Crystal; Space group; System; Theory; Remark; Result
bare GaN(10-10); -; "band of the Hf-N stretch of N bonded to two C and Hf (mixed with the rock of CH3 bonded to N; one mode per cell) at the reacting site after the step Hf(NMe2)4 → Hf(NMe2)3* + NMe2*, cell area 1.0 nm²"; r²SCAN+rVV10; the product may have lower forms; "⟨d⟩ of the stretching bonds 2.067 angstrom; interatomic force constant along the bond axis, from the Cartesian Hessian 14.5 eV/Å²; weight of the assigned motion in the band 39 %"
polar orthorhombic HfO2; #29; carbon-for-oxygen substitution neighboring hydrogen in an interstitial position (C_{O}–H_{i}), defect charge +3, O site with CN = 3, C1 point symmetry; DFT-r2SCAN; -; "d(H–C) at the defect 1.094 angstrom; total spin magnetic moment 0 Bohr magnetons"
initially bare Pd(111), after adsorbing 11.4 O per nm²; -; removal of one surface atom as PdO(g), 0.79 nm² cell; r²SCAN+rVV10; "not checked against measurements; a rebuilt layer, which a real surface needn't reach; an upper bound; its electronic state is in doubt; r2SCAN+rVV10's magnetism here may be an artefact"; energy cost of removal at the easiest site found, with any ligands abstracted from the surface 4.84 eV
bare α-Al2O3(1-102); -; ordered monolayer of the amine C4H11N (R-NH2 → RNH2*, R = butyl), 2.74 molecules per nm², 2 per cell; r²SCAN+rVV10 on rev-vdW-DF2 geometries; not checked against measurements; ΔE_rxn per molecule (vs uncoated surface + gas, negative if favourable) -2.18 eV
initially bare hexagonal La2O3(0001), after replacing 7.5 O per nm² by 2 Cl each; -; removal of one surface atom as LaCl3(g), 1.20 nm² cell; rev-vdW-DF2//r²SCAN+rVV10; "not checked against measurements; a rebuilt layer, which a real surface needn't reach; an upper bound"; energy cost of removal at the easiest site found, with any ligands abstracted from the surface 4.82 eV
Si(100)-(2×1), with one H on each dimer atom; -; reaction Si-H* + Al(OiPr)3 → Si-Al(OiPr)2* + iPrOH (ligand exchange on a hydrogen-ended surface), 1.18 nm² cell; rev-vdW-DF2//r²SCAN+rVV10; not checked against measurements; effective barrier with desorption included (largest climb from any state to a later one along the reaction path) 1.21 eV
clean RuAl(110) surface; -; ordered monolayer of the phosphonic acid C18H39O3P (R-PO(OH)2 → RPO3H* + ½ H2, R = octadecyl); optB88-vdW on rev-vdW-DF2 geometries; "this kind of calculation missed its lab check; r2SCAN+rVV10's magnetism here may be an artefact"; optimal packing density in terms of energy per molecule, comparing 3.19 and 3.99 3.19 molecules/nm²
single La interstitial in densified amorphous SiO2; -; charge state +3, averaged over the lowest-energy site in each cell; DFT-r2SCAN; the glass is a bond-switching model; "Bader charge on the La atom 2.28 e; total magnetic moment 0.0 Bohr magnetons"
amorphous indium gallium oxide with an atomic In:Ga ratio of 2:1; -; "O atom (bonded to 1 In and 2 Ga; 2.93 Å from the defect) at an O vacancy holding two H (charge +2; as one H on metal and a hydroxyl; the missing O was bonded to 4 In; nearest metals In at 2.1 Å, In at 2.2 Å, In at 2.5 Å, In at 2.6 Å and Ga at 3.6 Å)"; DFT-r2SCAN; "such values missed their lab check; a learned potential made the glass"; "¹⁷O QCC (C_Q) 5.64 MHz; asymmetry ηQ of the quadrupole coupling tensor 0.22"
amorphous SiO2 with a surface OH concentration of 4.1 × 10¹⁴ cm⁻²; -; etch step (*O)3Si(OH) + HF(g) + H2O(g) → (*O)2SiF(OH) + *OH + H2O(g) (HF breaking the Si-O back bond, with H2O as the proton's relay), four-coordinate silicon site, initial bond distances to oxygen 1.60, 1.63, 1.64 and 1.64 Å, 1.45 nm² cell; ωB97M-V//r²SCAN+rVV10 with a CCSD(T) cluster correction; "r2SCAN+rVV10 missed its lab check on barriers; a better way to the gas may need less; a higher saddle may lie on the way; one patch of a glass that a learned potential made; one site of one small amorphous model; the surface is metastable, as it has a lower form"; overall activation energy with desorption included, taken as the largest climb from any state to a later one 1.26 eV
luzonite-type AlGa3As4; -; copper in an interstitial position (Cu_{i}), alloy with ordered site occupancies; r²SCAN with HSE06 band edges; "a lower state may be missing; the guest may have taken a host atom's site; less sure for a partly filled d or f shell"; "ε(+1/-1) − Ev 1.48 eV; Ec − ε(+1/-1) 0.19 eV"
HF attack in aqueous solution that breaks the Si–Si bond of SiH2-Si on a (100)-type edge of a ten-atom silicon cage passivated with hydrogen; -; associative pathway, 3 additional explicit waters, etchant concentration 1 mol/L; LC-ωPBE-D3(BJ)/SMD//B3LYP-D4; "this method missed its lab check; no saddle was found, so a constrained structure stands in for it"; Gibbs free energy ΔG at 25 °C of the second transition state, in which the Si–Si bond breaks, referenced to infinitely separated reactants 108.0 kJ/mol
gas-phase oxidative addition TaHCp2 + N2H4 → TaH(NH2)2Cp2; -; -; PBE0-D3(BJ)//ωB97X-D3(BJ); "the same calculation in ωB97M-V missed its lab check on transition metals' reaction enthalpies; strong spin-orbit coupling is left out"; enthalpy of reaction at 298 K -240.6 kJ/mol
(0001) face of bare cobalt; -; ordered monolayer of the amine C10H6F17N (R-NH2 → RNH2*, R = 1H,1H,2H,2H-perfluorodecyl), Γ = 3.81 molecules nm⁻², 2/cell; optB88-vdW on rev-vdW-DF2 geometries; "not checked against measurements; uncertain by about 0.2 μB"; spin moment change Δms of the FM slab on coating -0.4 μB per molecule
HF/α-MoO3(010) adsorption system (5.4 molecules nm⁻², initially clean surface); -; 1.29 nm² surface cell; r²SCAN+rVV10; "a rebuilt layer, which a real surface needn't reach; the slab may be too thin"; "average Bader charge on surface Mo atoms with 1 added F, after surface modification 2.83 e; mean Mo–O back-bond length before modification, for back bonds that stay intact, surface Mo bonded to 1 of the added F 1.956 angstrom; dbb(Mo–O), mean over intact back bonds, after modification, surface Mo bonded to 1 added F 1.944 angstrom"
aqueous cleavage of the Si-O bond of SiH2(SiH3)-OH (a cluster model of silicon) by acid hydrolysis with H3O⁺; -; associative pathway, 3 additional explicit waters, etchant concentration 1 mol/L; r²SCAN-D4/SMD//B3LYP-D4; "this method missed its lab check; probably too high, as the hydronium must stay beside the bond"; "ΔG‡(25 °C, largest rise from reactants or any earlier minimum) 49.6 kJ/mol; decadic logarithm of the Eyring–Polanyi rate per bond in s⁻¹ at 25 °C with etchant at 1 mol dm⁻³ 4.1"